Computed values

NiPtAl₄ (space group I4₁/amd) / the learned potential PET-OMATPES / energy above this phase of the most stable alternative polymorph from a structure search -4 meV/atom
Li₃Bi (space group P6₃/mmc) / the learned potential PET-MAD / energy above this phase of the most stable alternative polymorph from a structure search -2 meV/atom
Na₆Si₂O₇ (space group R3̄) / a search for other structures (PBEsol, from learned potentials' guesses) / energy above this phase of the most stable alternative polymorph from a structure search -29 meV/atom